reaction Rh(cod)(Cp)* → Rh(Cp)* + cod* on Rh(211) precovered with 1.1 (Cp) per nm², 1.78 nm² cell, cod: 1,5-cyclooctadiene
functional: optB88-vdW//rev-vdW-DF2
remark: the same calculation in rev-vdW-DF2 missed its lab check on clean surfaces' barriers; DFT didn't follow the whole path; the clean surface's value is doubtful
difference in gas-referenced transition-state energy between the covered and clean surfaces (covered − clean): 0.60 eV

the reaction Ru(PhEt)(chd)* → Ru(chd)* + PhEt* on Ru(10-15) precovered with 5.9 NH per nm², 1.69 nm² cell, PhEt: ethylbenzene, chd: 1,3-cyclohexadiene
functional: optB88-vdW//rev-vdW-DF2
remark: the same calculation in rev-vdW-DF2 missed its lab check on clean surfaces' barriers; the layer rearranges into a higher form than its reference, and a lower one may exist; the search may have missed a lower arrangement of the layer; the clean surface's value is doubtful
difference in gas-referenced transition-state energy between the covered and clean surfaces (covered − clean): 2.81 eV

N$_2$H$_4$* → 2 NH$_2$* on Mo(110) with 2.3 EtCp/nm² preadsorbed, lateral cell area: 1.75 nm²
functional: RPBE//rev-vdW-DF2
remark: the clean surface's cell may differ in width
difference in gas-referenced transition-state energy between the covered and clean surfaces (covered − clean): 1.38 eV